First-principles data

Task: estimate the PET-MAD-S 1.6 (machine-learned potential) result for rhombohedral ZnBa₂TeO₆ in R3̄m.
Answer: softest optical mode frequency at q = 0 (negative if unstable) -48.93 cm-1

Q: What does MACE-MPA-0 (machine-learned potential) give for trigonal Al₂YScO₆ in P3̄m1?
A: The softest optical mode frequency at q = 0 (negative if unstable) is 120.7 cm-1.

Q: What does EAM (force field) give for tetragonal Al₅Co₄Pt in P4/m (remark: doubtful: it relaxed to a cell whose proportions differ from the given one's by over 8%)?
A: The softest optical mode frequency at q = 0 (negative if unstable) is -48.55 cm-1.

Q: What does MACE-MPA-0 (machine-learned potential) give for orthorhombic Al₅Pd₃ in Pmmm?
A: The softest optical mode frequency at q = 0 (negative if unstable) is 61.77 cm-1.